Computed values

formula, system, theory, remark, result
gallium dangling bond back-bonded to three nitrogen atoms near the interface of SiO2 on polar Al0.25Ga0.75N faces, "0.6 Å into the Al0.25Ga0.75N from interface 1, the metal face, (0001), of Al0.25Ga0.75N against SiO2, total charge 0, reaction: among the atoms of Ga• + H2S, a step that breaks Ga-O and S-H and forms Al-S, Ga-O and O-H", r2SCAN+rVV10, one path at one site in one model; not checked against measurements, relative energy of the initial state (zero: separated neutral dangling bond and H2S gas molecule) -0.71 eV; energy of the reaction-path end point relative to the neutral dangling bond and H2S at infinite separation -0.87 eV
•C≡Si_3 centre near the polar-face 4H-SiC/SiO2 interface, "0.8 Å into the 4H-SiC from interface 2, the C face, (000-1), of 4H-SiC against SiO2, total charge 0, reaction: C• + H2S → C-SH + H", RPBE, one path at one site in one model; the bonds that change differ from those named; not checked against measurements, relative energy of the initial state (zero: separated neutral dangling bond and H2S gas molecule) 1.23 eV; transition-state energy relative to the isolated neutral dangling bond and gas-phase H2S 3.51 eV